GaAl3P3Sb (P3m1) by DFT-PBEsol → elastic constant C44 30.99 GPa, Poisson's ratio (Hill average) 0.285, Vickers hardness (empirical estimate) 5.581 GPa, longitudinal speed of sound in a polycrystal 6.017 km/s, transverse speed of sound in a polycrystal 3.299 km/s, elastic Debye temperature 388.9 K
CaLa<sub>2</sub>O<sub>6</sub>Zr (R3, no. 146) by DFT-PBEsol → density 5.696 g/cm³, mean distance to the nearest neighbour 2.172 Å, lattice constant a 5.893 Å, mean distance from the Zr site to its 6 nearest neighbours 2.106 Å
CrSe2 (P-3m1) by DFT (LDA) → net magnetic moment 0.74 μB/atom
Al<sub>5</sub>As<sub>2</sub>P<sub>3</sub> (Cm, no. 8) by MACE-MPA-0 (machine-learned potential) → bulk modulus 92 GPa
AsIrSb (P2<sub>1</sub>/c, no. 14) by PET-OMAD-S (machine-learned potential) → shear modulus (Hill average) 79.10 GPa, Young's modulus (Hill average) 199.4 GPa, Poisson's ratio (Hill average) 0.261, longitudinal speed of sound in a polycrystal 4.722 km/s, transverse speed of sound in a polycrystal 2.687 km/s, elastic Debye temperature 329.5 K
Zr2TiS5Se (Cm) by DFT-PBEsol → hole mass (harmonic mean over directions) 0.390 m_e
AlCd<sub>4</sub>InPt<sub>2</sub> (P-6m2, no. 187) by DFT (LDA) → volume 18.6 Å³/atom
orthorhombic copper germanate, (001) in-plane biaxial strain of -0.5% by optB86b-vdW+U (remark: not the ground state) → net magnetic moment 0.20 μB/atom
AgBS<sub>2</sub> (C2/c, no. 15), (001) in-plane biaxial strain of -3%, no out-of-plane cell relaxation by HSE06+D3 → computed smallest direct gap 2.845 eV, energy relative to the unstrained cell 14.84 meV/atom, mean in-plane stress, positive in tension -4.175 GPa
Al<sub>3</sub>InN<sub>4</sub> (P-43m, no. 215) by DFT-r2SCAN → density 4.518 g/cm³, mean distance to the nearest neighbour 1.938 Å, lattice constant a 4.523 Å, mean distance from Al to its 4 nearest neighbours 1.913 Å, mean distance from In to its 4 nearest neighbours 2.110 Å
Al<sub>3</sub>CuNi<sub>4</sub> (P4/mmm, no. 123) by MACE-MPA-0 (machine-learned potential) → shear modulus (Hill average) 59.67 GPa, Young's modulus (Hill average) 159.8 GPa, elastic constant C11 187.9 GPa, elastic constant C12 157.7 GPa, elastic constant C13 145.7 GPa, elastic constant C33 210.0 GPa
In<sub>2</sub>STe (Pmn2<sub>1</sub>, no. 31) by DFT-r2SCAN (remark: doubtful: it relaxed to a cell whose proportions differ from the given one's by over 8%) → hole mass (harmonic mean over directions) 0.716 m_e, shear modulus (Hill average) 15.09 GPa, Young's modulus (Hill average) 36.67 GPa, highest zone-centre vibration of the computed cell 305.6 cm⁻¹, energy of mixing from InS and InTe in the Pnnm structure 34.81 meV/atom, Poisson's ratio (Hill average) 0.215
AgF<sub>6</sub>Sn (P-1, no. 2), (001) in-plane biaxial strain of +3% by DFT-PBEsol (remark: without LO-TO splitting) → highest zone-center phonon frequency 579 cm-1
ordered LiI0.5Br0.5 (I-42d) by r2SCAN+D3(BJ)-ATM → volume 28.1 Å³/atom
Ba<sub>2</sub>Br<sub>3</sub>H<sub>3</sub>O<sub>3</sub>Sr (R3, no. 146), -1% axial strain in the [11-20] direction by DFT-r2SCAN → volume 21.2 Å³/atom
AuCuIn<sub>4</sub> (P4/mmm, no. 123) by DFT-HSE06 → lowest optical phonon at the zone centre (negative if imaginary) 66.29 cm⁻¹
Ta2B (R3m) by DFT-PBEsol → formation energy -0.31 eV/atom
N<sub>5</sub>NbTa<sub>2</sub>V<sub>2</sub> (P3m1, no. 156) by DFT-PBEsol → lowest optical phonon at the zone centre (negative if imaginary) 92.77 cm⁻¹
Li2TlSbO4 (I-42m) by r2SCAN+D4 → mean electron effective mass 0.99 m_e
CoMn (Cmmm, no. 65) by DFT-PBEsol (remark: not the ground state; doubtful) → net magnetic moment 0.37 μB/atom
HTeY (P-6m2, no. 187), -1.2% axial strain in the [0001] direction by DFT-PBEsol → computed smallest direct gap 1.318 eV
double perovskite Ba<sub>2</sub>O<sub>6</sub>SbSc by optB88-vdW → volume 14.4 Å³/atom
Lu<sub>3</sub>O<sub>12</sub>WY<sub>3</sub> (R3, no. 146) by r2SCAN+D3(BJ) → volume 13.0 Å³/atom
MgS<sub>2</sub>SeTeZn<sub>3</sub> (Pm, no. 6) by DFT-r2SCAN → computed band gap 1.31 eV